Simulation summary

DFT-HSE06 gives Zr₅VAu₂ in P4̄m2 (remark: not the ground state) a magnetic moment per atom of 0.2 μ_B/atom.
DFT-r2SCAN predicts that Mg₃ZnAg₂ in P4/mmm has a phonon-limited basal-plane resistivity at room temperature of 5.766 micro-ohm cm, a c-axis ρe-ph at room temperature of 6.593 micro-ohm cm, a dimensionless electron–phonon coupling λel-ph of 0.318 and an electron mean free path (EMFP) at room temperature of 18.73 nm.
DFT-HSE06 gives Ba₂SiAl in R3m a theoretical bandgap of 0.0 eV.
DFT-PBEsol predicts that HfTi₂IrAu₂Al₃ in Amm2 has a θD from the mean sound velocity of 322.3 K.